DFT results

Ir<sub>7</sub>NiTa<sub>4</sub> (C2/m, #12), (001)-plane biaxial strain: -1% / OFR2 / D(E) averaged from about 0.4 eV below to about 0.4 eV above E<sub>F</sub> 0.569 states/eV per atom
BGa<sub>2</sub>InSb<sub>4</sub> (Pm, #6), (001)-plane biaxial strain: +1% / HSE06 / ΔE vs. the undeformed cell 2.051 meV/atom / mean in-plane stress (negative in compression) 1.175 GPa
B<sub>2</sub>NP (P-4m2, #115) / rev-vdW-DF2 / directional harmonic mean hole mass ⟨1/m<sub>h</sub>*⟩⁻¹ 0.281 mₑ
OSc<sub>2</sub>Zr (P6<sub>3</sub>/mmc, #194) / HSE06 / calculated bandgap 0.00 eV
AsCd<sub>2</sub>P<sub>3</sub>Si<sub>2</sub> (C2, #5), lattice fixed to that of Cd<sub>2</sub>Ge<sub>2</sub>AsP<sub>3</sub> / HSE06 / calculated lowest direct band-gap energy E<sub>dir</sub> 2.025 eV
CuF<sub>6</sub>Ge (P-1, #2) / sX-LDA / magnetic moment 0.12 μB/atom
Hf<sub>2</sub>Pt<sub>2</sub>S<sub>2</sub>SeTe<sub>5</sub> (Cm, #8) / HSE06 (remark: doubtful: it relaxed to a cell whose proportions differ from the given one's by over 8%) / heat of formation -0.76 eV per atom
Al<sub>2</sub>RuTi (F-43m, #216) / GLLB-SC (remark: doubtful) / m<sub>e</sub>* 0.50 mₑ
ScSnTe (P4/nmm, #129), (001)-plane biaxial strain: +0.5% / r2SCAN / min. optical phonon freq. at Γ (imag. as negative) 40.67 cm-1
In5PAs4 (I-4m2), -1.2% biaxial strain in the (001) plane / HSE06 (remark: doubtful: the k-mesh, or the interpolation on it, may be too coarse) / calculated bandgap 0.61 eV
AuPd4 (I4/mmm) / PET-MAD-S 1.6 (machine-learned potential) / cell volume per atom 15.6 Å³/atom
BiClSe (P6<sub>3</sub>mc, #186), lattice fixed to that of BiSeBr / vdW-DF-cx / min. optical phonon freq. at Γ (imag. as negative) 13.82 cm-1
MgPb<sub>3</sub>S<sub>5</sub>Sn (R3m, #160), ε_[0001] = -2.4%, uniaxial / PBEsol (remark: without LO-TO splitting) / highest Γ-point phonon frequency 272 cm-1
LaY2Cd (P4/mmm) / PBEsol / cell volume per atom 28.9 Å³/atom
W2Ag (Fmmm) / r2SCAN-L / cell volume per atom 16.6 Å³/atom
Ba<sub>2</sub>Cl<sub>6</sub>CsNa (R3, #146) / LDA (remark: doubtful: it includes the strain energy of another functional's geometry) / heat of formation -2.38 eV per atom
In<sub>3</sub>NaP<sub>2</sub>Te<sub>2</sub> (P-4m2, #115), (001)-plane biaxial strain: -3% / HISS / cell volume per atom 29.8 Å³/atom
ZnCd2C3N6 (C2/m) / PET-OMat-S (machine-learned potential) / G<sub>H</sub> 26.08 GPa / Young's modulus (Voigt–Reuss–Hill average) 71.35 GPa / largest normal-mode wavenumber at the simulation cell's Brillouin-zone center 2033 cm-1 / ΔH<sub>mix</sub> relative to CdCN<sub>2</sub> (R-3m) and ZnCN<sub>2</sub> (R-3m) 6.991 meV/atom / ν (Hill average) 0.368 / longitudinal sound speed in the polycrystalline material 5.301 km/s
CuNiY<sub>2</sub> (P4/mmm, #123) / r2SCAN+rVV10 / D(E) averaged from about 0.2 eV below to about 0.2 eV above E<sub>F</sub> 0.679 states/eV per atom / direction-averaged ω<sub>p</sub> 5.664 eV / intraband plasma frequency ω<sub>p</sub> (E ∥ ab) 5.729 eV / free-carrier plasma energy in the c direction 5.532 eV / product of resistivity and electron mean free path, averaged over directions 8.897 10⁻¹⁶ Ω m² / ρλ perpendicular to the c-axis 8.578 10⁻¹⁶ Ω m²
Zr2TiPd2In3 (Amm2) / HSE03 / magnetic moment 0.02 μB/atom
CuNiSi<sub>2</sub>Ta (I-4m2, #119) / LAK (remark: doubtful: it includes the strain energy of another functional's geometry) / heat of formation -0.24 eV per atom
Li<sub>2</sub>NaP<sub>2</sub>Sc (P-3m1, #164) / mBEEF / m<sub>e</sub>* 0.59 mₑ
MnNiGa (I4mm) / r2SCAN / magnetic moment 1.40 μB/atom
Nb2Pt (I4/mcm) / PET-MAD-S 1.6 (machine-learned potential) / cell volume per atom 17.7 Å³/atom